DFT results

Task: estimate the HSE06 result for Ni on C's site in C (Fd-3m) (charge +1, spin 1/2, about C2v symmetry, nucleus: Ni with 4 C at 1.75 to 1.78 Å, part of the defect and with the most spin) (remark: transition-metal guests' couplings missed their lab check; much of the isotropic part may be the PAW potential's error; the orbital term is left out, and may be large).
Answer: principal ⁶¹Ni hyperfine value (smallest in size) 9.51 MHz, principal ⁶¹Ni hyperfine value (middle in size) -88.2 MHz, principal ⁶¹Ni hyperfine value (largest in size) 92.0 MHz and core-polarization part of the isotropic ⁶¹Ni hyperfine coupling 12.5 MHz

Q: What does r2SCAN+rVV10 give for the etch step (*Si)(*SiH)SiH2 + H(g) → (*Si)SiH3 + *SiH• (H• breaking the Si-Si chain bond; once the site has reacted with 1 H2) on slab of Si(110) whose top-layer atoms are each capped with one H (simulation cell of 1.25 nm²) (remark: not checked against measurements)?
A: The reaction energy (from the separated reactants to the product) is -0.95 eV.

Q: What does detailed balance with unit sticking on optB88-vdW//rev-vdW-DF2 give for AlCpCl2 adsorbed on Al/Ru-terminated RuAl(110) (remark: the same calculation in rev-vdW-DF2 missed its lab check on binding energies; an adsorbate's ring lies on the surface, and has nearly left its metal)?
A: The log10 of the desorption rate constant in s⁻¹ (200 °C) is -16.2, the log10 of the desorption rate constant in s⁻¹ (300 °C) is -10.1 and the log10 of the desorption rate constant in s⁻¹ (400 °C) is -5.8.

Q: What does RPBE//r2SCAN+rVV10 give for the reaction Ru(dmbd)(CO)3 → Ru(dmbd)(CO)2* + CO (neutral ligand's displacement; dmbd = 2,3-dimethylbutadiene) on hydroxylated (-111) surface of monoclinic HfO2, bearing 2.3 terminal and 2.3 bridging OH groups per square nanometre (A = 1.31 nm² per surface cell) (remark: not checked against measurements; the barrier may be largely the molecule's release from another site)?
A: The activation barrier (from the adsorbed state) is 1.51 eV, the transition-state energy (relative to the separated reactants) is 2.07 eV, the reverse barrier (from the adsorbed products) is 0.33 eV and the overall barrier (largest rise from any state to a later one, desorption included) is 2.07 eV.

Q: What does RPBE//rev-vdW-DF2 give for the step SiCl4* → SiCl3* + Cl* on Cl-precovered CsCl-type RuSi(110) (Ru/Si termination, 6.2 Cl nm⁻²) (in-plane cell area 0.97 nm²) (remark: the search may have missed a lower arrangement of the layer; DFT didn't follow the whole path; the clean surface's value is doubtful)?
A: The energy of the transition state less that on the clean surface, both relative to the gas is 1.59 eV.

Task: estimate the rev-vdW-DF2//r2SCAN+rVV10 result for the etch step (*O)SiF3 + HF(g) + H2O(g) → *OH + H2O(g) + SiF4(g) (HF breaking the last Si-O back bond, with H2O as the proton's relay; once the site has reacted with 2 HF) on α-cristobalite SiO2(101) with 4.9 × 10¹⁴ NH2 cm⁻² (simulation cell of 1.63 nm²) (remark: not checked against measurements; a better way to the gas may need less; the surface is metastable, as it has a lower form).
Answer: desorption energy of both gaseous products 0.80 eV

Task: estimate the HSE06 result for an As vacancy near the heterointerface of Al0.25Ga0.75As grown pseudomorphically on GaAs(001) (d = 9.2 Å from interface 1 into GaAs, NN: 4 Ga) (remark: one site in one model; a metastable level; this method missed its lab check).
Answer: vertical level above valence band of GaAs (charge +3 to +2) 0.42 eV, relaxation energy after the vertical transition (charge +3 to +2) 0.33 eV and mass-weighted displacement ΔQ between the charge states (+3/+2) 5.3 amu^½ Å

Q: What does PBEsol + harmonic transition-state theory on rescaled r2SCAN geometries and vibrations give for Cl migration by the interstitial mechanism in Hf (P63/mmc) (in the fastest direction, within the (001) plane) (remark: not checked against measurements)?
A: The log10 of the diffusivity in m²/s (100 °C) is -30.9, the log10 of the diffusivity in m²/s (400 °C) is -19.8, the log10 of the diffusivity in m²/s (800 °C) is -14.6, the activation energy of diffusion (Arrhenius slope at 400 °C) is 1.85 eV and the log10 of the diffusion prefactor D0 in m²/s (400 °C) is -5.9.

Q: What does HSE06 give for the (S_C–Mg_Si) defect complex in 4H-SiC (P6_3mc, hexagonal) (ground-state configuration in each charge state) (remark: not checked against measurements)?
A: The transition level above valence band (+1/0) is 0.47 eV, the pressure coefficient of the transition level's height above the valence band (+1/0) is 1 meV/GPa and the pressure coefficient of the transition level's depth below the conduction band (+1/0) is 2 meV/GPa.

Q: What does optB88-vdW//rev-vdW-DF2 give for adsorbed SiH2Cl on the Si-terminated (10-12) surface of NbSi2 at a preadsorbed Si coverage of 13.7 atoms nm⁻² (in-plane cell area 1.53 nm²) (remark: the same calculation in rev-vdW-DF2 missed its lab check on clean surfaces; the surface itself rearranges; the layer has a lower arrangement that the search missed)?
A: The formation energy (against SiH4(g), HCl(g) and H2(g)) is -1.72 eV and the change in adsorption energy from the clean surface (positive if weaker) is -0.12 eV.

Q: What does r2SCAN-D4//ωB97X-D3(BJ) give for the formation of RhHCl2(CO)3 from RhH(CO)3 and Cl2 by gas-phase oxidative addition (remark: the same calculation in ωB97M-V missed its lab check on activation energies; spin-contaminated)?
A: The activation enthalpy at 298 K (from separated reactants, singlet path) is 35.5 kJ/mol.

Task: estimate the LAK + defect scattering theory result for the (V_Si–C_i) defect complex in TiSi2 (Fddd, orthorhombic) (lattice parameters ordered a < b < c) (remark: not checked against measurements).
Answer: residual resistivity in the dilute limit (averaged over directions) 23.4 μΩ cm per at.%

Task: estimate the r2SCAN+rVV10 result for hydroxylated bixbyite Y2O3(111), with 3.1 bridging OH per nm², after adsorbing 0.5 HCl per nm² (1.94 nm² cell) (remark: from a provisional projection).
Answer: mean ICOHP of the intact back bonds to Y before the modification (surface O bonded to 1 H of the added atoms) -4.42 eV and mean ICOHP of the intact back bonds to Y after the modification (surface O bonded to 1 H of the added atoms) -2.54 eV

Task: estimate the DD-r2SCAN result for Ge on B's site in cubic BAs (F-43m) (in its lowest form at each charge) (remark: not checked against measurements).
Answer: transition level above valence band (+1/0) 1.81 eV, pressure coefficient of the transition level's height above the valence band (+1/0) -4 meV/GPa and pressure coefficient of the transition level's depth below the conduction band (+1/0) -2 meV/GPa

Q: What does PBEsol ΔSCF on HSE06 geometries give for a Zn atom (bonded to 4 O at 1.83 to 2.08 Å; 4.0 Å from the defect's centre; 2.4 Å into the amorphous InGaZnO4 from the interface) at C on O's site with added H (charge +7; 4.6 Å into the amorphous InGaZnO4 from the interface) in a stack of amorphous Al2O3 film on amorphous InGaZnO4 (remark: atoms' shifts narrowly missed their lab check; one small model of the interface; includes a wider rearrangement of the stack; an unsure alignment; atoms move off their sites)?
A: The core-level Zn 2p binding-energy shift (relative to the mean line inside the amorphous InGaZnO4 without the defect) is 1.30 eV, the initial-state part of the Zn 2p shift (relative to the mean line inside the amorphous InGaZnO4 without the defect) is 1.21 eV and the final-state (screening) part of the Zn 2p shift (relative to the mean line inside the amorphous InGaZnO4 without the defect) is 0.09 eV.

Q: What does ωB97M-V/SMD//B3LYP-D4 with no outer waters give for [V(C2O4)(H2O)4]⁺ in aqueous solution (octahedral, triplet, ligand bound by 2 carboxyl O; ligand, in any protonation state: oxalate)?
A: The lowest Wiberg bond order from V to the ligand's carboxyl O is 0.50, the highest Wiberg bond order from V to the ligand's carboxyl O is 0.51, the lowest Wiberg bond order from V to water is 0.33 and the highest Wiberg bond order from V to water is 0.36.

Task: estimate the DD-PBE0 result for the chlorine-on-oxygen substitutional defect in amorphous indium-gallium-zinc oxide (In:Ga:Zn molar ratio of 4:2:3) (remark: a learned potential made the glass; not checked against measurements).
Answer: standard deviation over sites of the reaction energy of filling the O vacancy (from ½Cl2, charge +2 when empty and +1 when filled, Fermi level at the conduction band minimum) 0.52 eV

Task: estimate the r2SCAN with a full core hole result for a hydroxyl's O at interstitial H (charge +1) in In-Ga-Zn oxide (amorphous, 3:2:1 metal atomic ratio) (remark: such values missed their lab check; a learned potential made the glass; some sites include a lasting rearrangement of the glass).
Answer: shift of the onset of the O K-edge absorption (relative to the same atom without the defect, mean over 32 sites) 1.76 eV, shift of the onset of the O K-edge absorption (relative to the same atom without the defect, lowest of 32 sites) 0.71 eV, shift of the onset of the O K-edge absorption (relative to the same atom without the defect, highest of 32 sites) 2.34 eV, scatter (1σ) of the shift of the onset of the O K-edge absorption (over 32 sites) 0.40 eV, shift of the onset of the O K-edge absorption (relative to the same atom without the defect, mean over the 3 sites where it's bonded to 1 Ga and 1 Zn) 1.67 eV and shift of the onset of the O K-edge absorption (relative to the same atom without the defect, mean over the 4 sites where it's bonded to 2 In) 1.22 eV

Task: estimate the optB88-vdW//rev-vdW-DF2 result for Co(CH2CHCH2)(CO)3 adsorbed on Si-terminated CoSi2(111) precovered with 6.1 Co per nm² (1.49 nm² cell) (remark: the same calculation in rev-vdW-DF2 missed its lab check on clean surfaces; a bond is so stretched that an adsorbate may be little more than its pieces; it binds differently on the clean surface).
Answer: change in adsorption energy from the clean surface (positive if weaker) -2.08 eV

Task: estimate the r2SCAN result for near-interfacial nitrogen vacancy in the HfO2/GaN(0001) system (d = 0.9 Å from interface 2 into GaN, (000-1) N-face of GaN abutting HfO2, NN: 3 Ga + 1 Hf) (remark: one site in one model; the defect moves or rebonds away from this site; includes a wider rearrangement of the stack; the same calculation in HSE06 missed its lab check).
Answer: transition level above valence band of GaN (+3/-1) 2.28 eV

Q: What does r2SCAN+rVV10 give for an M-phase (P21/c) ZrO2 (-111) film with 5 layers of metal ions and vacuum on both sides (6 H2O adsorbed on each surface per 44 Å² cell) (remark: not checked against measurements; some molecules are loosely bound and turn easily; sensitive to the arrangement of H; the k-mesh can miss a band edge)?
A: The electron affinity (from the bulk band edge, mean of both faces) is 1.48 eV.

Q: What does HSE06 on r2SCAN+rVV10 geometries give for polar orthorhombic (Pca21) ZrO2 with Al on 6.25% of the cation sites and Ta on 6.25% of the cation sites ((001) film at -2% biaxial strain, one quasi-random Zr28Al2Ta2O64 cell, uniform polarization reversal through the tetragonal structure)?
A: The computed band gap (at the transition state) is 5.39 eV.

Q: What does r2SCAN give for Ho-doped monoclinic Hf0.5Zr0.5O2 (P21/c) with Ho on 12.5% of cation sites and charge-compensating vacancies on 3.12% of O sites (fully relaxed, single Hf14Zr14Ho4O62 SQS) (remark: not checked against measurements)?
A: The shortest edge of the pseudocubic cell is 5.178 Å, the middle edge of the pseudocubic cell is 5.223 Å and the longest edge of the pseudocubic cell is 5.336 Å.

Q: What does LAK on r2SCAN geometries give for an In atom (bonded to 6 O; 2.34 Å from the defect) at interstitial H (charge -1; as a hydroxyl; nearest metals In at 2.3 Å, In at 2.7 Å, In at 2.7 Å, In at 2.8 Å and In at 3.1 Å) in non-crystalline In2O3 (remark: such values missed their lab check, which had only other elements; a learned potential made the glass; it may ionize in a larger cell; metals trap two of the electrons, and in HSE06 such forms are almost never as stable as charge +1; includes a lasting rearrangement of the glass)?
A: The quadrupole coupling C_Q of ¹¹⁵In is 82 MHz.